Compound	System	Method	Remark	Segregation energy at the most favorable segregation site, referenced to the lowest-energy bulk Rh site (negative means segregation is favorable) [eV]
phosphorus at the (001) twist boundary (Σ5) of fcc rhodium	with 1.38 solute atoms per square nanometre	DFT-r2SCAN	this method missed its lab check	-1.27